DFT results

the aqueous cleavage of the Ge-Si bond of Ge(OSiH3)2(SiH3)-SiH3 (a cluster model of SiGe under its native oxide) by OH⁻, 3 further explicit waters, etchant at 1 mol/L, associative path by ωB97M-V/SMD//B3LYP-D4 (remark: this method missed its lab check) → electronic energy of the reactant complex relative to the isolated reactants -39.3 kJ/mol, ΔE$_{elec}$ of TS1 (Ge–O formation, H transfer) vs. separated reactants -37.1 kJ/mol, electronic energy of formation of the first intermediate (adduct) from the isolated reactants -83.1 kJ/mol, E$_{elec}$ rel. to isolated reactants (2nd intermediate, bond broken, new group on centre) -1.5 kJ/mol, TS3 electronic energy (H transfer, vs. free reactants) 16.9 kJ/mol, electronic energy of the post-reactive complex measured from the reactants at infinite separation -87.2 kJ/mol
aqueous cleavage of the Si-O bond of SiF3-OH by OH⁻, plus 3 explicit H2O, etchant conc. 1 M, proceeding associatively by ωB97M-V/SMD//B3LYP-D4 (remark: this method missed its lab check) → electronic energy of the reactant complex relative to the isolated reactants -118.0 kJ/mol, ΔE$_{el}$(separated reactants → TS1, Si–O formation + 2 H transfers) -66.8 kJ/mol, electronic energy of formation of the first intermediate (adduct) from the isolated reactants -158.3 kJ/mol, relative electronic energy of TS2 (Si–O bond forming, separated reactants = 0) -121.5 kJ/mol, E$_{elec}$ rel. to isolated reactants (2nd intermediate, adduct) -126.1 kJ/mol, E$_{rel}$ of TS3 (2 H transfers, electronic energy, zero at isolated reactants) -74.2 kJ/mol
aqueous cleavage of the Ge-Si bond of Ge(OSiH3)3-SiH3 (a cluster model of SiGe under its native oxide) by water, 3 additional explicit water molecules, pure water, direct pathway without an adduct by ωB97M-V/SMD//B3LYP-D4 (remark: this method missed its lab check) → electronic energy of the reactant complex relative to the isolated reactants -25.9 kJ/mol, electronic energy of the transition state relative to the separated reactants (Ge-O forms, Ge-Si breaks and H transfer) 141.2 kJ/mol, electronic energy of the post-reactive complex measured from the reactants at infinite separation -31.5 kJ/mol
aqueous cleavage of the Si-O bond of SiF2-O in the ring SiF2O(SiH2O)3 (a cluster model of SiO2) by water (helped by H3PO4), plus 3 explicit H2O, etchant conc. 1 M, proceeding associatively by ωB97M-V/SMD//B3LYP-D4 (remark: this method missed its lab check) → electronic energy of the reactant complex relative to the isolated reactants -44.9 kJ/mol, electronic energy of transition state 1 (silicon–oxygen bond formation) referenced to the infinitely separated reactants -25.0 kJ/mol, electronic energy of formation of the first intermediate (adduct) from the isolated reactants -45.6 kJ/mol, electronic energy of TS2 (2 H transfers) relative to the separated reactants -22.2 kJ/mol, E$_{elec}$ rel. to isolated reactants (2nd intermediate, adduct) -47.5 kJ/mol, electronic energy of the third transition state relative to the separated reactants (Si-O breaks and 2 H transfers) -9.5 kJ/mol
aqueous cleavage of the Si-O bond of Si(OH)2-O in the ring Si(OH)2O(Si(OH)2O) (a cluster model of strained SiO2) by F⁻, plus 3 explicit H2O, etchant conc. 1 M, proceeding associatively by ωB97M-V/SMD//B3LYP-D4 (remark: this method missed its lab check) → electronic energy of the reactant complex relative to the isolated reactants -74.2 kJ/mol, electronic energy of transition state 1 (silicon–fluorine bond formation) referenced to the infinitely separated reactants -59.9 kJ/mol, electronic energy of the adduct intermediate relative to the separated reactants -127.7 kJ/mol, electronic energy of the silicon–oxygen bond cleavage transition state (TS2) referenced to the infinitely separated reactants -120.4 kJ/mol, electronic energy of the post-reactive complex measured from the reactants at infinite separation -152.8 kJ/mol
HF attack on the phosphosilicate glass (PSG) model cluster SiF$_{3}$-OPO(OH)$_{2}$ in water with rupture of the Si–O bond, plus 3 explicit H2O, etchant conc. 1 M, proceeding associatively by ωB97M-V/SMD//B3LYP-D4 (remark: this method missed its lab check) → electronic energy of the reactant complex relative to the isolated reactants -63.5 kJ/mol, ΔE$_{elec}$ of TS1 (Si–F formation, H transfer) vs. separated reactants -55.9 kJ/mol, electronic energy of formation of the first intermediate (adduct) from the isolated reactants -113.0 kJ/mol, relative electronic energy of TS2 (Si–O bond forming, separated reactants = 0) -97.1 kJ/mol, E$_{elec}$ rel. to isolated reactants (2nd intermediate, adduct) -131.2 kJ/mol, TS3 electronic energy (H transfer, vs. free reactants) -87.9 kJ/mol
hydrolytic cleavage of the germanium–oxygen bond of the GeO$_{2}$ model compound GeCl$_{2}$(OH)-OGeH$_{3}$ by H$_{3}$O⁺ in aqueous acid, plus 3 explicit H2O, etchant conc. 1 M, proceeding associatively by ωB97M-V/SMD//B3LYP-D4 (remark: this method missed its lab check) → electronic energy of the reactant complex relative to the isolated reactants -37.8 kJ/mol, electronic energy of transition state 1 (germanium–oxygen bond formation) referenced to the infinitely separated reactants -21.5 kJ/mol, electronic energy of formation of the first intermediate (adduct) from the isolated reactants -27.0 kJ/mol, electronic energy of the hydrogen-transfer transition state (TS2) referenced to the infinitely separated reactants -20.0 kJ/mol, E$_{elec}$ rel. to isolated reactants (2nd intermediate, adduct) -20.9 kJ/mol, TS3 electronic energy (H transfer, vs. free reactants) -17.7 kJ/mol
Si–N bond-breaking reaction between H$_{3}$PO$_{4}$ and Si(OH)$_{2}$-NH in the Si3N4 model ring Si(OH)$_{2}$NH(SiH$_{2}$NH)$_{2}$ under aqueous conditions, plus 3 explicit H2O, etchant conc. 1 M, proceeding associatively by ωB97M-V/SMD//B3LYP-D4 (remark: this method missed its lab check) → electronic energy of the reactant complex relative to the isolated reactants -67.9 kJ/mol, electronic energy of transition state 1 (silicon–oxygen bond formation) referenced to the infinitely separated reactants -47.6 kJ/mol, electronic energy of formation of the first intermediate (adduct) from the isolated reactants -77.4 kJ/mol, E$_{elec}$ rel. to isolated reactants (2nd intermediate, adduct) -67.9 kJ/mol, electronic energy of the hydrogen-transfer transition state (TS2) referenced to the infinitely separated reactants -52.8 kJ/mol, third-intermediate (adduct) electronic energy relative to the reactants at infinite separation -76.1 kJ/mol
the aqueous cleavage of the Si-O bond of SiF3-OAs(OH)2 (a cluster model of arsenic-doped oxide) by HF, 3 further explicit waters, etchant at 1 mol/L, associative path by ωB97M-V/SMD//B3LYP-D4 (remark: this method missed its lab check) → electronic energy of the reactant complex relative to the isolated reactants -28.7 kJ/mol, ΔE$_{elec}$ of TS1 (Si–F formation, H transfer) vs. separated reactants -21.8 kJ/mol, electronic energy of formation of the first intermediate (adduct) from the isolated reactants -71.9 kJ/mol, relative electronic energy of TS2 (Si–O bond forming, separated reactants = 0) -43.8 kJ/mol, E$_{elec}$ rel. to isolated reactants (2nd intermediate, adduct) -63.5 kJ/mol, TS3 electronic energy (H transfer, vs. free reactants) -62.4 kJ/mol
the aqueous cleavage of the Ge-Sn bond of GeH3-SnH3 (a cluster model of GeSn) by OH⁻, 3 further explicit waters, etchant at 1 mol/L, direct path with no adduct by ωB97M-V/SMD//B3LYP-D4 (remark: this method missed its lab check) → electronic energy of the reactant complex relative to the isolated reactants -20.6 kJ/mol, electronic energy of the first transition state relative to the separated reactants (Ge-O forms and Ge-Sn breaks) 15.6 kJ/mol, ΔE$_{el}$(INT, bond cleaved, new group on the central atom) vs. separated reactants -11.5 kJ/mol, electronic energy of the hydrogen-transfer transition state (TS2) referenced to the infinitely separated reactants 61.6 kJ/mol, electronic energy of the post-reactive complex measured from the reactants at infinite separation 4.1 kJ/mol
aqueous Si-N scission with H$_{3}$PO$_{4}$ as the etching species (Si(NH$_{2}$)$_{3}$-NHCH$_{3}$ cluster for SiCN), plus 3 explicit H2O, etchant conc. 1 M, proceeding associatively by ωB97M-V/SMD//B3LYP-D4 (remark: this method missed its lab check) → electronic energy of the reactant complex relative to the isolated reactants -99.7 kJ/mol, ΔE$_{elec}$ of TS1 (Si–O formation, H transfer) vs. separated reactants -82.1 kJ/mol, electronic energy of formation of the first intermediate (adduct) from the isolated reactants -181.5 kJ/mol, electronic energy of the hydrogen-transfer transition state (TS2) referenced to the infinitely separated reactants -143.7 kJ/mol, E$_{elec}$ rel. to isolated reactants (2nd intermediate, adduct) -168.7 kJ/mol, E$_{elec}$ of the Si–O bond-forming transition state TS3 relative to the sum of the isolated reactant energies -149.6 kJ/mol
Si–O bond cleavage by H$_{3}$PO$_{4}$ in the low-k organosilicate cluster model Si(CH$_{3}$)$_{2}$(OH)-OH in aqueous solution, 1 M etchant, +3 explicit H2O, direct reaction, no adduct formed by ωB97M-V/SMD//B3LYP-D4 (remark: this method missed its lab check) → electronic energy of the reactant complex relative to the isolated reactants -47.9 kJ/mol, electronic energy of the transition state relative to the separated reactants (Si-O forms, Si-O breaks and 2 H transfers) 22.4 kJ/mol, electronic energy of the post-reactive complex measured from the reactants at infinite separation -60.5 kJ/mol
Si-Si bond oxidation by H$_{2}$O$_{2}$ in water (silicon cluster model SiF$_{3}$-SiH$_{3}$), 3 additional explicit water molecules, 1 M etchant, stepwise oxidation by ωB97M-V/SMD//B3LYP-D4 (remark: this method missed its lab check) → electronic energy of the reactant complex relative to the isolated reactants -27.0 kJ/mol, electronic energy of transition state 1 (silicon–oxygen bond formation) referenced to the infinitely separated reactants -21.0 kJ/mol, electronic energy of formation of the first intermediate (adduct) from the isolated reactants -22.2 kJ/mol, electronic energy of the hydrogen-transfer transition state (TS2) referenced to the infinitely separated reactants -21.0 kJ/mol, E$_{elec}$ rel. to isolated reactants (2nd intermediate, adduct) -25.1 kJ/mol, electronic energy of the third transition state relative to the separated reactants (Si-O forms, Si-Si breaks, O-O breaks and H transfer) 6.0 kJ/mol
Sn–O bond cleavage in Sn(CH$_{3}$)(OH)$_{2}$-OSn(OH)$_{2}$CH$_{3}$ (tin-oxo photoresist cluster model) by NH$_{3}$ in aqueous solution, 3 additional explicit water molecules, 1 M etchant, pathway in which the metal first binds the incoming group by ωB97M-V/SMD//B3LYP-D4 (remark: this method missed its lab check; includes the metal's uptake of water; the metal may hold too few waters; forms with a further bridge, which can be much lower, were left out) → electronic energy of the reactant complex relative to the isolated reactants -75.4 kJ/mol, electronic energy of transition state 1 (tin–nitrogen bond formation) referenced to the infinitely separated reactants -52.9 kJ/mol, electronic energy of the first intermediate (bond intact, new non-water ligand on the metal) relative to the separated reactants -92.3 kJ/mol, electronic energy of TS2 (2 H transfers) relative to the separated reactants -52.1 kJ/mol, electronic energy, with respect to the isolated reactants, of the second intermediate with the bond unbroken and a new group other than H2O bound to the metal centre -99.5 kJ/mol, electronic energy of the tin–oxygen bond cleavage transition state (TS3) referenced to the infinitely separated reactants -76.3 kJ/mol
H$_{2}$O$_{2}$-induced oxidation in water of the In–N linkage in an InCl$_{2}$(H$_{2}$O)–NH$_{2}$ cluster representing InN, 3 additional explicit water molecules, 1 M etchant, stepwise oxidation by ωB97M-V/SMD//B3LYP-D4 (remark: this method missed its lab check; includes the metal's uptake of water; the metal may hold too few waters) → electronic energy of the reactant complex relative to the isolated reactants -62.5 kJ/mol, electronic energy of the uncleaved intermediate with a new non-water group attached to the metal, relative to the sum of the isolated reactant energies -75.5 kJ/mol, electronic energy of the post-reactive complex measured from the reactants at infinite separation -157.9 kJ/mol
OH⁻-induced rupture of the Si–C bond of Si(OH)$_{3}$-CH$_{2}$SiH$_{3}$ (a molecular model of SiC or SiCO) in aqueous media, 1 further explicit water, etchant at 1 mol/L, associative path by ωB97M-V/SMD//B3LYP-D4 (remark: this method missed its lab check; with so few waters the separated reactants lie too high, so the etchant seems too reactive) → electronic energy of the reactant complex relative to the isolated reactants -79.5 kJ/mol, ΔE$_{elec}$ of TS1 (Si–O formation, H transfer) vs. separated reactants -32.3 kJ/mol, electronic energy of the adduct intermediate relative to the separated reactants -60.5 kJ/mol, relative electronic energy of transition state 2 (Si-C scission and H transfer, separated reactants as zero) 17.5 kJ/mol, electronic energy of the post-reactive complex measured from the reactants at infinite separation -152.4 kJ/mol